Calculated properties

compound & symmetry & system & theory & remark & result \\
\hline
cubic diamond (carbon) & - & oxygen on a lattice site, neutral, 2 unpaired electrons & PBEsol (partly with r2SCAN force constants) + T-matrix and Boltzmann transport & the same calculation in r2SCAN missed its lab check; leaves out scattering by the defect's spin or reorientation; from a small supercell, whose images affect the defect strongly & n$_{defect}$ for a 10% reduction in κ$_{L}$ at 300 K 2.5e+18 per cm³; n$_{defect}$ for a 50% reduction in κ$_{L}$ at 300 K 3.8e+19 per cm³ \\
wurtzite beryllium oxide & #186 & gallium replacing beryllium, charge +1, no free-carrier scattering, averaged over directions & r2SCAN + T-matrix and Boltzmann transport & this method missed its lab check on dopants that give free carriers; the defect's scattering is probably a little low & n$_{defect}$ for a 10% reduction in κ$_{L}$ at 300 K 7.4e+18 per cm³; n$_{defect}$ for a 50% reduction in κ$_{L}$ at 300 K 9.4e+19 per cm³ \\
MgO (magnesium oxide) & - & aluminum interstitial, charge +3, no free-carrier scattering & r2SCAN + T-matrix and Boltzmann transport & this method missed its lab check on dopants that give free carriers; the defect's scattering is probably a little low & n$_{defect}$ for a 10% reduction in κ$_{L}$ at 300 K 1.2e+19 per cm³; n$_{defect}$ for a 50% reduction in κ$_{L}$ at 300 K 1.6e+20 per cm³ \\
zinc-blende Ge$_{0.5}$Si$_{0.5}$ & - & lead replacing germanium, ordered model, neutral & HSE06 (partly with r2SCAN force constants) + T-matrix and Boltzmann transport & the same calculation in r2SCAN missed its lab check; the real, disordered material conducts heat much less well & n$_{defect}$ for a 10% reduction in κ$_{L}$ at 300 K 9e+17 per cm³; n$_{defect}$ for a 50% reduction in κ$_{L}$ at 300 K 3.3e+19 per cm³ \\
Si (silicon) & - & hydrogen interstitial, charge -1, no free-carrier scattering & HSE06 (partly with r2SCAN force constants) + T-matrix and Boltzmann transport & the same calculation in r2SCAN missed its lab check on dopants that give free carriers; from a small supercell, whose images affect the defect strongly & n$_{defect}$ for a 10% reduction in κ$_{L}$ at 300 K 2.3e+19 per cm³; n$_{defect}$ for a 50% reduction in κ$_{L}$ at 300 K 5.9e+20 per cm³ \\
3C-silicon carbide & #216 & barium replacing carbon, charge +4, no free-carrier scattering & PBEsol (partly with r2SCAN force constants) + T-matrix and Boltzmann transport & the same calculation in r2SCAN missed its lab check on dopants that give free carriers; the defect's scattering is probably a little low; from a small supercell, whose images affect the defect strongly & n$_{defect}$ for a 10% reduction in κ$_{L}$ at 300 K 2.2e+18 per cm³; n$_{defect}$ for a 50% reduction in κ$_{L}$ at 300 K 3.2e+19 per cm³ \\
BN (boron nitride) & #216 & titanium replacing boron, charge +1, no free-carrier scattering & PBEsol (partly with r2SCAN force constants) + T-matrix and Boltzmann transport & the same calculation in r2SCAN missed its lab check on dopants that give free carriers; the defect's scattering is probably a little low; from a small supercell, whose images affect the defect strongly & n$_{defect}$ for a 10% reduction in κ$_{L}$ at 300 K 2.7e+18 per cm³; n$_{defect}$ for a 50% reduction in κ$_{L}$ at 300 K 5.1e+19 per cm³ \\
cubic boron arsenide & #216 & carbon replacing arsenic, charge -1, no free-carrier scattering & r2SCAN + T-matrix and Boltzmann transport & this method missed its lab check on dopants that give free carriers & n$_{defect}$ for a 10% reduction in κ$_{L}$ at 300 K 7.9e+17 per cm³; n$_{defect}$ for a 50% reduction in κ$_{L}$ at 300 K 8.8e+18 per cm³ \\
InP (indium phosphide) & - & fluorine replacing phosphorus, neutral, F relaxed off the site, like an interstitial beside a vacancy & r2SCAN + T-matrix and Boltzmann transport & this method missed its lab check; rough, as an atom is too loosely held to be harmonic & n$_{defect}$ for a 10% reduction in κ$_{L}$ at 300 K 6.4e+17 per cm³; n$_{defect}$ for a 50% reduction in κ$_{L}$ at 300 K 1.2e+19 per cm³ \\
ZnInGaO4 & R3m & Ti on Ga's site, ordered model, charge +1, no free-carrier scattering, averaged over directions & HSE06 (partly with r2SCAN force constants) + T-matrix and Boltzmann transport & the same calculation in r2SCAN missed its lab check on dopants that give free carriers; the defect's scattering is probably a little low; the real, disordered material conducts heat much less well & n$_{defect}$ for a 10% reduction in κ$_{L}$ at 300 K 4e+20 per cm³ \\
GaN (gallium nitride) & - & iron replacing gallium, charge +1, 4 unpaired electrons, no free-carrier scattering, averaged over directions & HSE06 (partly with r2SCAN force constants) + T-matrix and Boltzmann transport & the same calculation in r2SCAN missed its lab check on dopants that give free carriers; the defect's scattering is probably a little low; leaves out scattering by the defect's spin or reorientation; from a small supercell, whose images affect the defect strongly & n$_{defect}$ for a 10% reduction in κ$_{L}$ at 300 K 1.6e+19 per cm³; n$_{defect}$ for a 50% reduction in κ$_{L}$ at 300 K 2.1e+20 per cm³ \\
corundum-type gallium oxide & - & vacant O lattice site, neutral, averaged over directions & PBEsol (partly with r2SCAN force constants) + T-matrix and Boltzmann transport & the same calculation in r2SCAN missed its lab check; may not be converged in the phonon mesh; the change in the bonds probably reaches beyond the atoms calculated; a lower structure may have been missed; this charge state may not be the stable one & n$_{defect}$ for a 10% reduction in κ$_{L}$ at 300 K 8.3e+19 per cm³ \\
GaAs (gallium arsenide) & - & carbon replacing arsenic, charge -1, no free-carrier scattering & PBEsol (partly with r2SCAN force constants) + T-matrix and Boltzmann transport & the same calculation in r2SCAN missed its lab check on dopants that give free carriers; the defect's scattering is probably a little low & n$_{defect}$ for a 10% reduction in κ$_{L}$ at 300 K 2.6e+19 per cm³; n$_{defect}$ for a 50% reduction in κ$_{L}$ at 300 K 4.5e+20 per cm³ \\
AlN (aluminum nitride) & - & sodium interstitial, charge +1, no free-carrier scattering, averaged over directions & HSE06 (partly with r2SCAN force constants) + T-matrix and Boltzmann transport & the same calculation in r2SCAN missed its lab check on dopants that give free carriers; the defect's scattering is probably a little low & n$_{defect}$ for a 10% reduction in κ$_{L}$ at 300 K 1.3e+19 per cm³; n$_{defect}$ for a 50% reduction in κ$_{L}$ at 300 K 2.1e+20 per cm³ \\
beta-silicon nitride & - & tantalum replacing silicon, charge +1, no free-carrier scattering, averaged over directions & PBEsol (partly with r2SCAN force constants) + T-matrix and Boltzmann transport & the same calculation in r2SCAN missed its lab check on dopants that give free carriers; the defect's scattering is probably a little low; this method makes the pure crystal's conductivity far too high; a defect's relative effect may be much too large & n$_{defect}$ for a 10% reduction in κ$_{L}$ at 300 K 1.8e+18 per cm³; n$_{defect}$ for a 50% reduction in κ$_{L}$ at 300 K 3.3e+19 per cm³ \\
zinc-blende boron phosphide & - & indium replacing boron, neutral & HSE06 (partly with r2SCAN force constants) + T-matrix and Boltzmann transport & the same calculation in r2SCAN missed its lab check; from a small supercell, whose images affect the defect strongly & n$_{defect}$ for a 10% reduction in κ$_{L}$ at 300 K 1.3e+18 per cm³; n$_{defect}$ for a 50% reduction in κ$_{L}$ at 300 K 2.6e+19 per cm³ \\
cubic indium oxide & - & fluorine interstitial, charge -1, no free-carrier scattering & r2SCAN + T-matrix and Boltzmann transport & this method missed its lab check on dopants that give free carriers; the defect's scattering is probably a little low & n$_{defect}$ for a 10% reduction in κ$_{L}$ at 300 K 1.7e+20 per cm³ \\
Ge (germanium) & - & molybdenum on a lattice site, neutral, 2 unpaired electrons & HSE06 (partly with r2SCAN force constants) + T-matrix and Boltzmann transport & the same calculation in r2SCAN missed its lab check; leaves out scattering by the defect's spin or reorientation; from a small supercell, whose images affect the defect strongly & n$_{defect}$ for a 10% reduction in κ$_{L}$ at 300 K 1.1e+19 per cm³; n$_{defect}$ for a 50% reduction in κ$_{L}$ at 300 K 2.6e+20 per cm³ \\
rutile tin dioxide & #136 & sodium replacing tin, charge -3, no free-carrier scattering, averaged over directions & HSE06 (partly with r2SCAN force constants) + T-matrix and Boltzmann transport & the same calculation in r2SCAN missed its lab check on dopants that give free carriers; the defect's scattering is probably a little low; the change in the bonds probably reaches beyond the atoms calculated & n$_{defect}$ for a 10% reduction in κ$_{L}$ at 300 K 2.1e+19 per cm³; n$_{defect}$ for a 50% reduction in κ$_{L}$ at 300 K 3.1e+20 per cm³ \\
zinc-blende GaP & F-43m & Sb on Ga's site, charge +2, no free-carrier scattering & r2SCAN + T-matrix and Boltzmann transport & this method missed its lab check on dopants that give free carriers; the defect's scattering is probably a little low & n$_{defect}$ for a 10% reduction in κ$_{L}$ at 300 K 9.5e+18 per cm³; n$_{defect}$ for a 50% reduction in κ$_{L}$ at 300 K 1.4e+20 per cm³ \\
α-alumina & #167 & gadolinium replacing aluminum, neutral, averaged over directions & r2SCAN + T-matrix and Boltzmann transport & this method missed its lab check; may not be converged in the phonon mesh & n$_{defect}$ for a 10% reduction in κ$_{L}$ at 300 K 1.2e+19 per cm³; n$_{defect}$ for a 50% reduction in κ$_{L}$ at 300 K 2.1e+20 per cm³ \\
AlAs (aluminum arsenide) & - & magnesium interstitial, charge +2, no free-carrier scattering & HSE06 (partly with r2SCAN force constants) + T-matrix and Boltzmann transport & the same calculation in r2SCAN missed its lab check on dopants that give free carriers; the defect's scattering is probably a little low & n$_{defect}$ for a 10% reduction in κ$_{L}$ at 300 K 6.9e+18 per cm³; n$_{defect}$ for a 50% reduction in κ$_{L}$ at 300 K 1.2e+20 per cm³ \\
InN (indium nitride) & - & fluorine replacing nitrogen, charge +2, no free-carrier scattering, averaged over directions & HSE06 (partly with r2SCAN force constants) + T-matrix and Boltzmann transport & the same calculation in r2SCAN missed its lab check on dopants that give free carriers; the defect's scattering is probably a little low & n$_{defect}$ for a 10% reduction in κ$_{L}$ at 300 K 4.3e+18 per cm³; n$_{defect}$ for a 50% reduction in κ$_{L}$ at 300 K 6.6e+19 per cm³ \\
wurtzite ZnO & P63mc & Ge on Zn's site, charge +2, no free-carrier scattering, averaged over directions & PBEsol (partly with r2SCAN force constants) + T-matrix and Boltzmann transport & the same calculation in r2SCAN missed its lab check on dopants that give free carriers; the defect's scattering is probably a little low & n$_{defect}$ for a 10% reduction in κ$_{L}$ at 300 K 3.7e+19 per cm³; n$_{defect}$ for a 50% reduction in κ$_{L}$ at 300 K 5.3e+20 per cm³ \\